{"compound": "Mg2C3", "space_group": "Pnnm", "system": "+6.75% shear strain between [001] and [010]", "method": "PBEsol", "lowest optical phonon at the zone centre (negative if imaginary) [cm⁻¹]": 102.7, "mean electronic relative permittivity": 5.641, "long-wavelength refractive index (mean over directions)": 2.375}
{"compound": "ordered InP0.8Sb0.2", "space_group": "#8", "system": "+1% uniaxial strain along [100]", "method": "PET-OMAD-S+D3(BJ) (machine-learned potential)", "lowest optical phonon at the zone centre (negative if imaginary) [cm⁻¹]": 40.57}